DFT results

According to r2SCAN, Si6CSn2Ge3 (space group C2, #5) (-1.6% equibiaxial strain in (001)) has a volume of 20.2 Å³ per atom.
At the MACE-MPA-0 (machine-learned potential) level, In6P3SbAs2 (space group Cm, #8) shows a volume of 29.0 Å³ per atom.
At the rMS-RPBEl level, Rb2HgTe (space group Fm-3m, #225) shows a volume of 45.2 Å³ per atom.
At the PET-OMAD-S (machine-learned potential) level, BaSrSeSO8 (space group P3m1, #156) (+0.5% equibiaxial strain in (10-10)) shows a volume of 17.8 Å³ per atom.
According to HSE06, YSc4InN6 (space group Pmmm, #47) has a volume of 12.1 Å³ per atom.
At the TM level, HfGe (space group Cmcm) shows a volume of 17.7 Å³ per atom.
According to LDA, Ca4BiTe2I (space group I4/mmm) has a volume of 31.1 Å³ per atom.
At the Stillinger-Weber (force field) level, Zn6Se5Te (space group P3m1, #156) shows a volume of 23.8 Å³ per atom.
At the vdW-DF3-opt1 level, Ga2SeSTe (space group Cc, #9) shows a volume of 26.5 Å³ per atom.
According to LAK, zinc indium telluride (space group P-42m, #111) has a volume of 36.3 Å³ per atom.
According to PET-OMAD-S (machine-learned potential), In4AlP4As (space group Imm2) (+3% biaxial strain in the (010) plane) has a volume of 25.9 Å³ per atom.
At the PBEsol level, Cs2AuCl (space group Fm-3m, #225) shows a volume of 35.1 Å³ per atom.
According to HSE06, VFeO3 (space group R3, #146) (remark: doubtful) has a volume of 10.1 Å³ per atom.
According to PET-OMat-S (machine-learned potential), ScCuOS (space group P4/nmm, #129) has a volume of 13.8 Å³ per atom.
According to vdW-DF3-opt1, In2SSe2 (space group Cm, #8) has a volume of 27.5 Å³ per atom.
At the r2SCAN level, PbSnSeS (space group Pmm2, #25) (+1% equibiaxial strain in (100)) shows a volume of 27.8 Å³ per atom.
At the HSE03 level, TiPtZn (space group Cmcm, #63) shows a volume of 15.4 Å³ per atom.
According to PET-MAD-S 1.6 (machine-learned potential), HfW2C2 (space group R-3m, #166) has a volume of 12.3 Å³ per atom.
According to PBEsol, Ti2WC2 (space group Cm, #8) has a volume of 11.4 Å³ per atom.
According to MS-B86bl, InGa2AlP4 (space group I-4) has a volume of 21.9 Å³ per atom.
According to r2SCAN, HfZrCo2Zn (space group Imm2, #44) (under uniaxial strain of +0.75% in the [010] direction) has a volume of 15.5 Å³ per atom.
According to PBEsol, CoAu3 (space group P4/mmm) (remark: not the ground state) has a volume of 15.5 Å³ per atom.
At the PBEsol level, Rb2ZrCl2Br4 (space group C2/m, #12) (under uniaxial strain of +2% in the [010] direction) shows a volume of 31.9 Å³ per atom.
According to r2SCAN, MgCdZn2TeSe3 (space group Cm, #8) has a volume of 26.5 Å³ per atom.